Calculated properties

[LAK ΔSCF on r²SCAN geometries] amorphous InGaZnO4 of low density (5.53 g/cm³), In atom (with a share of the trapped electrons; neighbours O at 2.17, 2.20, 2.25, 2.31 and 2.39 Å; nearest metal In at 3.14 Å; 1.89 Å from the defect) at an O vacancy (charge 0; the missing O was bonded to 2 In and 1 Zn; nearest metals In at 1.6 Å, In at 1.9 Å, Zn at 3.4 Å, Zn at 3.4 Å and Zn at 3.5 Å) (remark: not checked against measurements; a learned potential made the glass): indium 3d core-level binding energy minus its mean value in the film without defects = -0.02 eV
[PBEsol on r²SCAN+rVV10 geometries] slab model of the tetragonal Hf₀.₅Zr₀.₅O₂ (001) surface (P42/nmc, free-standing, 6 cation layers), indexed using lattice parameters 3.6, 3.6 and 5.2 Å, alternating planes of hafnium and zirconium, uptake of 1 HCl per 26 Å² cell on each face (remark: not checked against measurements; the film left that phase as it relaxed, and what it became depends on the search; sensitive to the arrangement of H): size of the vacuum-level shift from one face to the other = 0.00 eV
[DD-RSH-CAM] α-GeTe in R3m, interstitial Ar (remark: the carriers may be the host's own; a charge may not be stable; a lower state may be missing; the guest may have taken a host atom's site; spin-orbit coupling matters here, and is left out; this method missed its lab check): E(0/2-) - E_VBM = 0.36 eV, E_CBM - E(0/2-) = 0.18 eV
[LAK] fcc PdH, r2SCAN-relaxed structure (remark: the lattice has imaginary phonons at 295 K in one or more functionals): ballistic-limit conductance per cross-sectional area, current crossing the (001) plane = 0.830 ×10¹⁵ S/m², ballistic-limit conductance per cross-sectional area, current crossing the (110) plane = 0.839 ×10¹⁵ S/m², ballistic-limit conductance per cross-sectional area, current crossing the (111) plane = 0.824 ×10¹⁵ S/m²
[r²SCAN on r²SCAN+rVV10 geometries] Er in place of Li at the 180° domain wall on (11-20) in R3c LiNbO3, the Y wall, charge +2, defect at (0.25, 0.25, 0.25) of the non-polar parent's rhombohedral cell, one defect per 82 Å² of wall (remark: not checked against measurements; uncorrected for its images' field, which can attract the wall): Ea for the wall step through the defect, easier direction = 0.120 eV, activation energy for the domain wall to step through the defect (harder direction) = 0.129 eV, ΔE_barrier for the DW to pass the defect, overall, easier direction = 0.243 eV, overall barrier to wall passage through the defect, higher-barrier direction = 0.244 eV
[PBE0-D3(BJ)//ωB97X-D3(BJ)] gas-phase dissociative ionization e⁻ + In(C5Me5)Me → InMe⁺ + C5Me5 + 2 e⁻ (remark: not checked against measurements): thermochemical threshold Eth(0 K) = 8.24 eV
[ωB97M-V//ωB97X-D3(BJ)] gaseous Ta(NH2)3, name: triamidotantalum (remark: not checked against measurements; spin-contaminated; more diffuse functions might bind the anion more; the ion is at best metastable): negative-ion vertical detachment energy = 0.02 eV
[HSE06 ΔSCF on r²SCAN geometries] wurtzite GaN in P63mc, O on N's site next to interstitial H, charge 0, atom: Ga with 1 O at 1.92 Å and 3 N at 1.92 to 1.94 Å, 1.9 Å from the defect (remark: such values missed their lab check, which had only other elements): Ga 2p core-level shift relative to the perfect crystal = 0.34 eV